Simulation summary

| Compound | Space group | System | Functional | Remark | Result |
|---|---|---|---|---|---|
| BaMgAu2 | - | thin (11-20)-oriented layer, about 14 Å thick, orientation given in the ordered crystal's axes, with palladium in place of the outermost gold | DFT-HSE06 | - | DOS within ~0.2 eV of E_F 0.335 states/eV per atom |
| Sc2ZrN2 | No. 166 | (11-20) face, 11.2-Å-thick slab | r2SCAN+SOC | - | DOS within ~0.2 eV of E_F 0.585 states/eV per atom |
| Co | - | thin (0001)-oriented layer, approx. thickness 10 Å, Fe instead of the outermost Co | DFT-PBEsol | - | DOS within ~0.2 eV of E_F 1.137 states/eV per atom; spin polarization around the Fermi energy -46.32 %; largest local magnetic moment (spin contribution) 2.292 Bohr magnetons |
| Pd3Te2 | No. 63 | - | DFT-HSE06 | - | DOS within ~0.2 eV of E_F 0.490 states/eV per atom |
| BaLa2Pt | No. 166 | (11-20) face, 10.6-Å-thick slab | optB88-vdW | - | DOS within ~0.2 eV of E_F 1.402 states/eV per atom |
| RuO2 | No. 12 | - | DFT-PBEsol | - | DOS within ~0.2 eV of E_F 0.536 states/eV per atom |
| Sc5Bi | No. 65 | (100) face, 8.9-Å-thick slab | GAM | - | DOS within ~0.2 eV of E_F 1.906 states/eV per atom |
| VPd2Zn | No. 123 | - | HSE03 | - | DOS within ~0.2 eV of E_F 0.500 states/eV per atom; mean magnitude of the group velocity on the Fermi surface 4.852 10⁵ m/s |
| Fe5Ga | Cmmm | - | HSE12 | - | DOS within ~0.2 eV of E_F 0.279 states/eV per atom; spin polarization around the Fermi energy -26.79 %; largest local magnetic moment (spin contribution) 3.077 Bohr magnetons |
| Pt4Ni5 | - | thin (100)-oriented layer, approximately 8 Å thick, {110} in cubic notation, with copper replacing the outermost nickel | DFT-HSE06 | doubtful: the cells may be in different spin or electronic states, so their differences needn't come from the stated change | DOS within ~0.2 eV of E_F 0.255 states/eV per atom; spin polarization around the Fermi energy 11.82 %; largest local magnetic moment (spin contribution) 1.324 Bohr magnetons |
| Au6Ag2In | No. 12 | (010) face, 8.3-Å-thick slab | DFT-r2SCAN | doubtful | DOS within ~0.2 eV of E_F 0.321 states/eV per atom |
| ZrCu2Zn | No. 225 | - | DFT-PBEsol | - | DOS within ~0.2 eV of E_F 0.327 states/eV per atom; mean magnitude of the group velocity on the Fermi surface 5.608 10⁵ m/s |
| ScAuAgGa | F-43m | - | DFT-r2SCAN | - | DOS within ~0.2 eV of E_F 0.350 states/eV per atom; mean magnitude of the group velocity on the Fermi surface 6.770 10⁵ m/s |
| Mg2Sc2Ag3 | R-3m | - | HSE12s | - | DOS within ~0.2 eV of E_F 0.428 states/eV per atom |
| La4HfAs5 | I4 | - | DFT-PBEsol | - | DOS within ~0.2 eV of E_F 0.240 states/eV per atom |
| Ca3PtAl3Sn2 | No. 189 | - | DFT-HSE06 | - | DOS within ~0.2 eV of E_F 0.309 states/eV per atom |